Formula, Case, Theory, Remark, Ga 1s XPS binding energy shift (initial-state approximation) referenced to the mean of all Ga sites in the defect-free film [eV], "Ga 1s binding energy shift without final-state effects, relative to the same atom in the absence of the defect [eV]"
InGaZnO4 in a low-density amorphous state at 5.53 g/cm³, "Ga atom (bonded to 5 O; 3.52 Å from the defect) at an O vacancy holding two H (charge 0; as two H on metals; the missing O was bonded to 1 Ga and 2 Zn; nearest metals Zn at 1.7 Å, Ga at 2.2 Å, Zn at 2.6 Å, Zn at 3.3 Å and Ga at 3.7 Å)", r2SCAN, not checked against measurements; a learned potential made the glass; includes a lasting rearrangement of the glass; with the core hole its sign may differ, -0.31, -0.09